H adsorbed as a single atom on Ru(0001) carrying 2.5 C5H4CH3 fragments/nm², lateral cell area: 1.59 nm² by rev-vdW-DF2 (remark: this method missed its lab check on clean surfaces) → formation energy (against H2(g)) -0.60 eV
amorphous W39Si23N38 with one added Ge atom, relaxed from the largest voids, site-averaged by DFT (r2SCAN) (remark: this method missed its lab check; a learned potential made the glass; the glass settled further at some sites; single hops understate the barrier to diffusion) → barrier of the easiest single hop 1.46 eV, solution energy at the easiest hop's saddle (against bulk Ge) 2.44 eV
ZB Zn0.67Mg0.33O containing aluminum dopants on 8.33% of cation sites and compensating cation vacancies at a site fraction of 4.17%, fully relaxed, single Zn26Mg16Al4O48 SQS by DFT-LDA (remark: the same calculation in HSE06 missed its lab check) → calculated band gap (counting any defect levels) 1.33 eV
bare monoclinic HfO2(001), Xe atom (bonded to Hf of the surface) of reacted XeF2 (split into Xe (on Hf) and 2 × F (on Hf)), coverage 0.95 per nm² by PBEsol ΔSCF on r2SCAN+rVV10 geometries (remark: its lab check passed, but had no case like this; the surface is metastable, as it has a lower form; other products may be lower) → core-level Xe 3d5/2 binding energy (from the vacuum level of the adsorbate-free surface, calibrated to one measured line) 675.64 eV
non-crystalline GeSe2, reaction Ge-Se + H2S → Ge-SH + H-Se of one molecule with one Ge-Se bond, at one 2.39 Å bond picked as typical, with the attacked Ge bonded to 4 Se, and the leaving Se to 1 Se and 1 Ge at an angle of 102° to the bond by r2SCAN+rVV10 (remark: barely checked against measurements; a learned potential made the glass; probably about 0.2 eV too low, to judge by coupled cluster on molecules; the highest of 3 saddles) → activation barrier (from the molecule's lowest state beside the bond) 0.65 eV
wurtzite GaN, Cd–Zn defect pair (CdGa–ZnGa), charge -1, spin 1/2, about C1 symmetry, nucleus: Ga with 4 N at 1.92 to 1.95 Å, 1.92 Å from the atom with the most spin by DD-PBE0 on HSE06 geometries (remark: the isotropic part lacks core polarization) → isotropic ⁶⁹Ga hyperfine coupling a -78.2 MHz, axial ⁶⁹Ga hyperfine coupling b (A∥ = a + 2b) -1.88 MHz
amorphous Ga2O3 (a-Ga2O3), Ga atom (bonded to 5 O; 3.74 Å from the defect) at an O vacancy (charge +2; the missing O was bonded to 3 Ga; nearest metals Ga at 2.2 Å, Ga at 2.5 Å, Ga at 2.5 Å, Ga at 3.0 Å and Ga at 3.6 Å) by DFT (r2SCAN) (remark: not checked against measurements; a learned potential made the glass; without the cell's charged background, about 0.2 eV higher per unit of positive charge; with the core hole its sign may differ) → initial-state Ga 1s binding-energy shift (relative to its element's mean in the defect-free film) -0.53 eV, initial-state Ga 1s binding-energy shift (relative to the same atom without the defect) -0.19 eV
monoclinic ZrO2 in P21/c, Ta on Zr's site next to interstitial O, charge -1 by DFT (r2SCAN) → Bader charge of O (one atom 1.0 Å from the defect's centre) -1.23 e, Bader charge of O (one atom 1.9 Å from the defect's centre) -1.23 e, Bader charge of O (one atom 2.0 Å from the defect's centre) -1.25 e, Bader charge of O (one atom 2.1 Å from the defect's centre) -1.33 e, Bader charge of O (one atom 2.4 Å from the defect's centre) -1.34 e, Bader charge of O (one atom 2.5 Å from the defect's centre) -1.25 e
the reaction cyclo[C(CH2O)CHCHCHCH]* → cyclo[C(CHO)CHCHCHCH]* + H* on Ir(100) by optB88-vdW//rev-vdW-DF2 (remark: not checked against measurements) → reaction energy (each species adsorbed separately) 0.01 eV
periclase (MgO), Ga–Ga defect pair (GaMg–GaMg), charge +1, spin 1/2, about C2v symmetry, nucleus: Ga with 6 O at 2.07 to 2.27 Å, part of the defect and with the most spin by PBEsol on HSE06 geometries (remark: this charge is never the stable one) → quadrupole coupling eQVzz/h of ⁶⁹Ga -0.13 MHz, net spin on the atom (in its Voronoi cell) 0.291 electrons
missing O atom with N added, near the boundary of amorphous Al2O3 on amorphous InGaZnO4, within non-crystalline Al2O3, 0.6 Å from interface no. 1 by DFT (r2SCAN) (remark: one site in one model; the passivant doesn't stay bonded at the defect; includes a wider rearrangement of the stack; an unsure charge correction; its depth differs with its charge; the same calculation in HSE06 missed its lab check) → transition level above valence band of amorphous InGaZnO4 (+5/-1) 1.01 eV
Ga_Si near the SiO2/Al0.25Ga0.75N heterointerface on the polar faces, 5.8 Å into the amorphous SiO2 from interface 2, the N face, (000-1), of Al0.25Ga0.75N against SiO2, at a site bonded to 4 O, Fermi level at the VBM of Al0.25Ga0.75N, against α-Ga and Si by hybrid DFT (HSE06) (remark: one site in one model; includes a wider rearrangement of the stack; not converged with the cell's size; a hybrid's energy for a metal is a doubtful reference; not checked against measurements) → formation energy (charge +2) 4.12 eV
α-cristobalite SiO2(101) with 4.9 F per nm², C atom (in CF2; bonded to 2 F, and to F and Si of the surface) of reacted CF2 (turned into CF3 (with F from the slab, on Si)), coverage 0.61 per nm² by PBEsol ΔSCF on r2SCAN+rVV10 geometries (remark: its lab check passed, but had no case like this; other products may be lower) → core-level C 1s binding energy (from the vacuum level of the adsorbate-free surface, calibrated to one measured line) 297.43 eV
gaseous isopropylamine (iPrNH2), C atom (bonded to 3 H and C; one of 2 alike), isolated molecule by CCSD(T) with a fixed core hole on r2SCAN+rVV10 geometries → core-level C 1s binding-energy shift (relative to C bonded to 4 H in gaseous CH4) -0.38 eV
gas-phase dissociative ionization e⁻ + SiMe3(iBu) → SiMe2(iBu) + CH3⁺ + 2 e⁻ by CCSD(T)//ωB97X-D3(BJ) (remark: not checked against measurements) → thermochemical threshold energy at 0 K 13.71 eV
rutile GeO2, substitutional Ag on the Ge site (AgGe), charge -1, spin 1, about D2h symmetry, nucleus: O with 2 Ge at 1.82 Å and 1 Ag at 2.04 Å, 2.04 Å from the atom with the most spin, mean of 2 alike by hybrid DFT (HSE06) → isotropic ¹⁷O hyperfine coupling a -57.9 MHz, axial ¹⁷O hyperfine coupling b (A∥ = a + 2b) -11.7 MHz, quadrupole coupling eQVzz/h of ¹⁷O 8.23 MHz, field-gradient asymmetry η 0.16, net spin on the atom (in its Voronoi cell) 0.133 electrons, net s spin on the atom (in its PAW sphere) 0.014 electrons